Simulation summary

Calculations on In incorporated on the Cu sublattice (site 2 of 2) in famatinite Cu$_{3}$SbS$_{4}$ (sublattice concentration 1/12) with r²SCAN yield a substitution energy of 0.08 eV.
Calculations on a neutral Y interstitial in Y4AsSe3 (space group Pm-3m) (32-atom cell) with AM05 yield a density of states within about 0.4 eV of the Fermi level of 0.469 states/eV per atom.
With HSE, we obtain for Na incorporated on the Ge sublattice in ilmenite-type zinc metagermanate (space group R$\bar{3}$, No. 148) (sublattice concentration 1/8) a calculated gap between filled and empty levels of 1.981 eV, a net spin moment of the cell of 3 μB and a largest spin moment on one atom of 0.494 μB.
With HSE, we obtain for Sc$_{3}$Co$_{2}$Pd (space group P4/mmm, No. 123) (remark: doubtful: it includes the strain energy of another functional's geometry) an energy of formation of -0.70 eV per atom.
Calculations on Al substituting for Ga in BiGaTeO6 (space group P312) (1 in 6) with r²SCAN-L (remark: doubtful: it includes the strain energy of another functional's geometry) yield a substitution energy of -3.07 eV.
Calculations on the (11-20) surface of PbSnTe2 (space group R3m) (8.8 Å film) with HSE yield a calculated band gap of 1.30 eV.
Calculations on Pb incorporated on the Ge sublattice in D019 Fe$_{3}$Ge (25% Pb-doped) with TASK yield a density of states within about 0.4 eV of the Fermi level of 0.522 states/eV per atom, a spin polarisation near the Fermi level of -38.30 %, a net spin moment of the cell of 31.61 μB and a largest spin moment on one atom of 2.712 μB.
Calculations on neutral interstitial Se in Cd$_{8}$Se$_{7}$Te (space group Pm, No. 6) (pure-element reservoirs, 32-atom supercell) with r²SCAN+SOC (remark: doubtful: it includes the strain energy of another functional's geometry) yield a defect formation energy of 1.35 eV.